formula & space group & functional & isotropic aggregate V$_S$ [km/s] & Debye temperature Θ$_D$ from the average sound velocity [K] \\
\hline
monoclinic RbKTl$_2$Au$_4$Te$_4$ & No. 12 & PET-MAD-S 1.6 (machine-learned potential) & 1.376 & 145.0 \\